* InGaZnO4 (amorphous), Ga atom (bonded to 5 O; 2.80 Å from the defect) at interstitial H (charge -1; as a hydroxyl; nearest metals In at 2.6 Å, Zn at 2.6 Å, Ga at 2.7 Å, Ga at 2.8 Å and In at 3.0 Å): r2SCAN (remark: such values missed their lab check; a learned potential made the glass; metals trap two of the electrons, and in HSE06 such forms are almost never as stable as charge +1; includes a lasting rearrangement of the glass; the sign means little, as η is near 1) ⁷¹Ga QCC (C_Q) -22.4 MHz, η (EFG) 0.90
* amorphous mixed oxide of indium, gallium and zinc in the atomic proportions 3:2:1, Ga atom (bonded to 4 O; 2.70 Å from the defect) at interstitial H (charge +1; as a hydroxyl; nearest metals Ga at 2.4 Å, Ga at 2.7 Å, In at 2.8 Å, Ga at 3.1 Å and Ga at 3.4 Å): r2SCAN (remark: such values missed their lab check; a learned potential made the glass) ⁷¹Ga QCC (C_Q) -14.8 MHz, η (EFG) 0.68
* amorphous Ga2O3, Ga atom (with a share of the trapped electrons; neighbours O at 1.92, 2.04 and 2.27 Å; nearest metal Ga at 2.49 Å; 4.92 Å from the defect) at interstitial H (charge -1; as a hydroxyl; nearest metals Ga at 2.3 Å, Ga at 2.5 Å, Ga at 2.6 Å, Ga at 2.9 Å and Ga at 3.2 Å): HSE06 on r2SCAN geometries (remark: such values missed their lab check; a learned potential made the glass; metals trap two of the electrons, and in HSE06 such forms are almost never as stable as charge +1; includes a lasting rearrangement of the glass) ⁷¹Ga QCC (C_Q) -37.7 MHz, η (EFG) 0.43
* amorphous mixed oxide of indium, gallium and zinc in the atomic proportions 2:1:1, Ga atom (bonded to 4 O at 1.80 to 1.89 Å), quenched sample no. 4, free of defects: LAK on r2SCAN geometries (remark: such values missed their lab check; a learned potential made the glass) ⁷¹Ga QCC (C_Q) -19.1 MHz